With r²SCAN+rVV10//rev-vdW-DF2, we obtain for the reaction Ru(acac)2(CO)2* → Ru(acac)(CO)2* + acac* on Al-terminated RuAl(100) precovered with 22.3 Ru per nm² (1.61 nm² cell, acac: acetylacetonate) (remark: the same calculation in rev-vdW-DF2 missed its lab check on clean surfaces' barriers; may include the slab's own magnetism; the program warned about an electronic state; the search may have missed a lower arrangement of the layer; DFT didn't follow the whole path) an activation energy from the adsorbed reactant of 0.58 eV.

With DD-PBE0 on HSE06 geometries, we obtain for a F_O-Al_Zr pair in ordered Hf0.5Zr0.5O2 (Pc) (polar orthorhombic phase, Hf and Zr in alternate (001) planes, charge +1, spin 1/2, on the O site with 2 Hf and 1 Zr at a mean 2.11 Å, about C1 symmetry, nucleus: Al with 5 O at 1.87 to 1.97 Å, part of the defect, 1.89 Å from the atom with the most spin) (remark: a lower, rearranged state exists; the isotropic part lacks core polarization) a ²⁷Al Fermi contact coupling A_iso of -32.6 MHz and a ²⁷Al anisotropic hyperfine constant b (A∥ = a + 2b) of 0.83 MHz.

With r2SCAN meta-GGA, we obtain for a Zn atom (bonded to 4 O; 2.61 Å from the defect) at interstitial H (charge +1; as a hydroxyl; nearest metals Ga at 2.4 Å, Zn at 2.6 Å, Zn at 2.6 Å, Ga at 2.6 Å and Zn at 2.7 Å) in non-crystalline Ga-Zn oxide of metal composition Ga:Zn = 1:1 (remark: such values missed their lab check; a learned potential made the glass; the sign means little, as η is near 1) a ⁶⁷Zn quadrupole coupling C_Q (eQV_zz/h) of -18.5 MHz and a quadrupole asymmetry parameter η of 0.96.

With r²SCAN+rVV10//rev-vdW-DF2, we obtain for the decomposition of surface-bound CF3CO to surface-bound CF2CO and fluorine adatom on Rh(100) (remark: the same calculation in rev-vdW-DF2 missed its lab check) an activation energy from the adsorbed reactant of 1.15 eV.

With r²SCAN+rVV10//rev-vdW-DF2, we obtain for Me-amd adsorbed on Ru(10-15) precovered with 23.6 B per nm² (1.69 nm² cell, Me-amd: N,N'-dimethylacetamidinate) (remark: the same calculation in rev-vdW-DF2 missed its lab check on clean surfaces; the search may have missed a lower arrangement of the layer) a formation energy relative to CH4(g), NH3(g) and H2(g) of 1.75 eV.

Calculations on a C atom (in C8H12Pt; bonded to H and 2 C, and to N of the surface) of reacted Pt(MeCp)Me3 (split into C9H15Pt (on N and Si) and H (on N)) on bare β-Si3N4(0001) (coverage 0.67 per nm²) with r²SCAN ΔSCF on r²SCAN+rVV10 geometries (remark: its lab check passed, but had no case like this; the surface is metastable, as it has a lower form; other products may be lower) yield a C 1s core ionization energy (relative to the vacuum level of the surface with no adsorbate, calibrated using one experimental peak) of 291.59 eV.

With PBEsol on HSE06 geometries, we obtain for a W_Hf-S_O pair in monoclinic hafnium oxide (charge +1, spin 1/2, on the O site with 4 Hf at a mean 2.20 Å, about C1 symmetry, nucleus: Hf with 7 O at 2.03 to 2.25 Å, 3.27 Å from the atom with the most spin, mean of 2 alike) a Voronoi spin population of the atom of 0.009 electrons.

Calculations on a Zn_Sn-N_O pair in rutile tin dioxide (P4_2/mnm) (in its lowest form at each charge) with r2SCAN meta-GGA (remark: not checked against measurements) yield a (2+/0) CTL above the VBM of 1.25 eV, a pressure dependence of the (+2/0) level above EV, d(ET − EV)/dP of -8 meV/GPa and a pressure derivative of the (+2/0) level depth below the conduction-band minimum of 62 meV/GPa.

With r2SCAN meta-GGA, we obtain for substitutional F on the O site in amorphous Ga-Zn-O (Ga:Zn = 1:5) (at an O site originally bonded to Zn at 1.96 Å, Zn at 2.00 Å, Zn at 2.02 Å, Zn at 2.03 Å) (remark: a learned potential made the glass; not checked against measurements; one site in one model) a Fermi level, counted upwards from the conduction band minimum, at which the ion takes two electrons and parts into a neutral O vacancy and a distant ion (charge +1) of 0.47 eV.

With harmonic transition-state theory on rev-vdW-DF2, we obtain for COOH* dissociating to CO* + OH* on Si/Ti-terminated C54 TiSi2(131) in the a < b < c axis convention (remark: this method missed its lab check on barriers) a log10(kf/s⁻¹) at 200 °C of 9.0, a log10(kf/s⁻¹) at 300 °C of 9.8, a log10(kf/s⁻¹) at 400 °C of 10.4 and a 300 °C reverse rate constant per site at unit coverages, log10(k/s⁻¹) of -3.4.

With PBEsol ΔSCF on r²SCAN+rVV10 geometries, we obtain for a C atom (in C2H6N; bonded to 3 H and N; C-N 1.45 Å) of the adsorbed product of the step Hf(NMe2)4 → Hf(NMe2)3* + NMe2* on bare wurtzite ZnO(10-10) (coverage 0.75 per nm²) (remark: not checked against measurements; the product may have lower forms) a C 1s binding-energy shift relative to gas-phase Hf(NMe2)4 (C bonded to 3 H and N), averaged over 8 atoms of this kind of -0.98 eV.

Calculations on an H atom (of a hydroxyl; nearest O at 1.002 and 1.64 Å; its O has Ga at 1.90 Å (which has 4 O), Ga at 1.95 Å (5 O)) at interstitial H (charge +1; as a hydroxyl; nearest metals Ga at 2.2 Å, Ga at 2.4 Å, Ga at 2.5 Å, In at 2.9 Å and Ga at 3.3 Å) in non-crystalline In-Ga oxide of metal composition In:Ga = 1:2 with r2SCAN meta-GGA (remark: such values missed their lab check, which had only other elements; a learned potential made the glass) yield a ²H quadrupole coupling C_Q (eQV_zz/h) of 0.185 MHz and a quadrupole asymmetry parameter η of 0.01.

With r²SCAN+rVV10, we obtain for the removal of one surface atom as Hf(g) on clean HfN(100) (0.81 nm² cell) (remark: not checked against measurements; an upper bound) an energy required for removal at the least strongly held site found, any ligands being taken from the surface of 8.68 eV.

Calculations on the band of the Si-O stretch of OH bonded to Si (the higher in wavenumber of 2 such; one mode per cell) at the reacting site after the step O-SiMe3* + SiH2(NEt2)2 → O-SiH2(NEt2)* + SiMe3(NEt2) (earlier: SiMe3(NMe2) binds at O-H and loses NMe2 as HNMe2) on hydroxylated (101) face of α-cristobalite SiO2 with 4.9 OH nm⁻² present as single silanols (1.6 nm² cell) with rev-vdW-DF2 (remark: not checked against measurements; the product may have lower forms) yield a per-cell infrared absorption intensity for light polarized normal to the surface of 150 km/mol.

With ωB97M-V/C-PCM//B3LYP-D4, we obtain for Si–O bond cleavage in Si(OH)2F-OSiH3 (a cluster model of SiO2) by HF2⁻ in aqueous solution (2 further explicit waters, etchant at 1 mol/L, an alternative to the lowest path found, associative path) (remark: this method missed its lab check) an effective activation Gibbs energy at 25 °C (maximum rise above the lowest preceding minimum, reactants included) of 36.4 kJ/mol.

Calculations on a B atom (bonded to 3 C, and to O of the surface) of intact adsorbed BMe3 on O-covered Ir(111) (0.25 ML, fcc sites, 2×2) (coverage 0.98 per nm²) with r²SCAN+rVV10 yield a d(B–C) of 1.61 Å, a B–O bond length to the surface of 1.67 Å and a vertical distance above the highest heavy atom of the adsorbate-free surface of 1.7 Å.